Computed values

compound; symmetry; method; result; experiment
BiMgTaO5; Pbca; DFT (r2SCAN); "average Bader volume of Bi 19.2 Å3; average Bader volume of Mg 5.0 Å3; average Bader volume of Ta 9.2 Å3; average Bader volume of O 13.8 Å3"; -
LaMgIn4O8; R3m; DFT (r2SCAN); "magnitude of the Mg quadrupole coupling constant 3.12 MHz; position of the highest-frequency peak in the magnesium NQR spectrum 0.936 MHz"; -
CdSeTeZn; R3m; r²SCAN+rVV10; "bulk/shear modulus ratio 2.76; longitudinal sound velocity 3.63 km/s; sound velocity v_T (shear mode) 1.79 km/s; average sound velocity 2.01 km/s; Debye temperature T_D 197 K; minimum phonon thermal conductivity 0.43 W m⁻¹ K⁻¹"; -
intermetallic Y2Zn2Sn; P4/mbm; DFT (r2SCAN); "5p-projected electron count per Sn site in the occupied bands 3.5; Sn 5p-band center vs. E_F (occupied states) -2.66 eV"; -
C14H17NO2S3; P-1; r²SCAN+rVV10; "2p-projected electron count per N site in the occupied bands 3.6; centre of gravity of the occupied N 2p states with respect to the top of the valence band -5.82 eV; 3p-projected electron count per S site in the occupied bands 3.2; centre of gravity of the occupied S 3p states with respect to the top of the valence band -2.94 eV"; -
potassium sodium nickel fluoride K2NaNiF6; I4/mmm; hybrid DFT (HSE06); largest magnitude of the magnetisation integrated over one Ni-centred atomic sphere 0.83 Bohr magnetons; -
Y6CrSb2; P-62m; r²SCAN+rVV10; "5p-projected electron count per Sb site in the occupied bands 3.9; Sb 5p-band center vs. E_F (occupied states) -3.11 eV"; -
hexagonal plutonium(III) hydride; P6_3/mmc; DFT (r2SCAN); "ΔE_hull 0.0 meV per atom; E_coh 3.15 eV per atom; ρ 10.03 g/cm3; SOC-corrected formation energy -0.589 eV per atom"; "density 9.61 g/cm³ (PuH3 type, hexagonal, X-ray); PuH3 (phase not stated): formation enthalpy -33 kcal/mol (298 K)"
LaScAg2Sn2; P3m1; DFT (r2SCAN); average imaginary part of the interband relative permittivity (800–2500 nm) 24; -
LaAgAl3; I-4m2; DFT (r2SCAN); DOS at the Fermi level 0.28 per eV per atom; -
strontium lead bromide SrPbBr4; C2/m; hybrid DFT (HSE06); calculated E_g 3.92 eV; -
stannite copper zinc silicon selenide; -; DFT (r2SCAN); "hole effective mass in the ab plane 0.71 m_0; c-axis hole effective mass 0.73 m_0"; -